compound; space group; system; method; remark; result
Ti occupying the Si site at the Σ9 (221)[1-10] symmetric tilt grain boundary of fluorite-type CoSi2; -; solute concentration at the boundary of 1 atom/1.27 nm²; DFT-PBEsol; not checked against measurements; Rice-Wang ΔW_sep per solute, most favorable free-surface site on either side of the fracture (< 0 embrittling) 1.12 eV
amorphous In-Ga oxide (In:Ga = 1:5); -; "O atom (bonded to 1 In and 2 Ga; to 1 In and 3 Ga without the defect; 3.32 Å from the defect) at an O vacancy (charge +2; the missing O was bonded to 3 Ga; nearest metals Ga at 2.1 Å, Ga at 2.3 Å, Ga at 2.7 Å, Ga at 2.7 Å and Ga at 3.8 Å)"; DFT-r2SCAN; "such values missed their lab check; a learned potential made the glass"; "¹⁷O NMR quadrupolar coupling parameter C_Q 3.99 MHz; asymmetry parameter of the nuclear quadrupole interaction 0.44"
Pca2₁ Hf0.25Zr0.75O2 with 3.12% Mg on cation sites, compensated by vacancies on 1.56% of O sites; -; σ = 0, one Zr24Hf7MgO63 SQS supercell, coherent polarization reversal with polar/spacer layer exchange; DFT-PBEsol; "the same calculation in r2SCAN+rVV10 missed its lab check; real films switch at far lower fields"; "intrinsic coercive field from the maximum slope of the switching path, forward 10.1 MV/cm; intrinsic E_c from the steepest slope of the path (backward) 8.3 MV/cm"
gas-phase ligand exchange Ru(acac)3 + BH3 → RuH(acac)2 + BH2OC(CH3)(CHC(CH3)(O)); -; acac: acetylacetonate; r²SCAN-D4//ωB97X-D3(BJ); not checked against measurements; transition-state enthalpy (298 K, doublet, step 2 of 2) relative to infinitely separated reactants -28.1 kJ/mol
amorphous Nb2O5; -; reaction Nb-O + HBr → Nb-Br + H-O of one molecule with one Nb-O bond, at one 3.39 Å bond picked for a low transition state, with the attacked Nb bonded to 5 O, and the leaving O to 2 Nb at angles of 113° and 134° to the bond; r²SCAN on r²SCAN+rVV10 geometries; "the same calculation in r2SCAN+rVV10 missed its lab check on reaction energies; a learned potential made the glass; other bonds change too; the search is unsure in glasses with a metal; the molecule falls apart with no barrier; the attacked bond doesn't fully break; counted from a lower form of the glass"; reaction energy ΔE referenced to the isolated molecule and the bare glass, negative if favorable -0.55 eV
protolytic elimination of HCl from PtClF(CO)2 + HF to form PtF2(CO)2 in the gas phase; -; -; transition-state theory with Eckart tunneling on ωB97M-V//ωB97X-D3(BJ); this method missed its lab check on rates; "decadic logarithm of the reaction rate constant in cm³ per molecule per second at 100 °C in the high-pressure limit -25.1; decadic logarithm of the reaction rate constant in cm³ per molecule per second at 200 °C in the high-pressure limit -22.6; decadic logarithm of the reaction rate constant in cm³ per molecule per second at 300 °C in the high-pressure limit -21.0; decadic logarithm of the reaction rate constant in cm³ per molecule per second at 400 °C in the high-pressure limit -19.8"
amorphous oxide of In and Ga in the atomic ratio 1:2; -; "Ga atom (bonded to 4 O; to 5 O without the defect; 3.36 Å from the defect) at an O vacancy (charge 0; the missing O was bonded to 3 Ga; nearest metals Ga at 1.5 Å, Ga at 1.6 Å, Ga at 2.6 Å, In at 3.1 Å and Ga at 3.4 Å)"; DFT-r2SCAN; "such values missed their lab check; a learned potential made the glass"; "⁷¹Ga quadrupole coupling constant (C_Q) 14.8 MHz; asymmetry parameter of the nuclear quadrupole interaction 0.51"
(101) face of α-cristobalite SiO2 carrying 4.9 NH2 per nm²; -; etch step (*O)3Si(NH2) + H2O(g) → (*O)2Si(NH2)(OH) + *OH (H2O breaking the Si-O back bond), 1.63 nm² supercell; HSE06-D3(BJ)//r²SCAN+rVV10; the surface is metastable, as it has a lower form; "computed E_g of the thin slab before reaction, surface states included 6.06 eV; slab valence band maximum (VBM) including surface states, relative to vacuum, before reaction -6.70 eV; slab LUMO energy vs. vacuum before the reaction step -0.63 eV; computed thin-slab band gap including surface states at the transition state 5.51 eV; computed energy gap E_g of the thin slab with its surface states after reaction, before product desorption 6.01 eV"
an antiparallel bilayer of MgI2 in AbC AcB stacking; -; sites lettered from the bottom, anions in capitals; rev-vdW-DF2; "not checked against measurements; sensitive to the choice of valence shells"; van der Waals gap (distance between facing atomic planes) 3.509 Å
unmodified platinum (111); -; ordered monolayer of the sulfonic acid C6H6O3S (R-SO3H → RSO3* + ½ H2, R = phenyl), molecular coverage 3.75 nm⁻², 1 per periodic cell; rev-vdW-DF2; "not checked against measurements; includes a rearrangement of the surface"; "reaction energy per molecule relative to the uncoated surface and gas-phase molecules (negative = favorable) -0.66 eV; SAM formation energy per area vs the unfunctionalized surface and gas-phase precursor (favorable when negative) -2.5 eV/nm²"
α-Al2O3; R-3c; N on O's site next to a vacancy of O, net spin 1 μB at charge 0 and 0 μB at charge -1; DFT-HSE06; "from an extrapolated curve; such barriers missed their lab check, and real ones can be far lower"; classical hole capture barrier at charge -1 from the configuration coordinate diagram 1.79 eV
Pca2₁ HfO2 with 6.25% Er on cation sites, compensated by vacancies on 1.56% of O sites; -; (111) film with ε_xx = ε_yy = +2% in the film plane, one Hf30Er2O63 SQS supercell, all polar units switched together via the tetragonal phase; r²SCAN+rVV10; "this method missed its lab check; the tetragonal structure is distorted; real films switch at far lower fields"; "intrinsic coercive field from the maximum slope of the switching path, forward 10.9 MV/cm; intrinsic E_c from the steepest slope of the path (backward) 10.5 MV/cm"